Calculated properties

1. amorphous SrTiO3, reaction Sr-O + H2 → Sr-H + H-O of one molecule with one Sr-O bond, at one 2.55 Å bond picked for a low transition state, with the attacked Sr bonded to 8 O, and the leaving O to 2 Ti and 2 Sr at angles of 99°, 118° and 155° to the bond, in the product: r²SCAN+rVV10 (remark: a learned potential made the glass; other bonds change too; reducing the cations instead may be far more favourable; the attacked bond doesn't fully break) Bader charge of the attacked Sr 1.62 e, Bader charge of the leaving O -1.37 e, Bader charge of the molecule's attacking H -0.65 e, Bader charge of the transferred H 0.63 e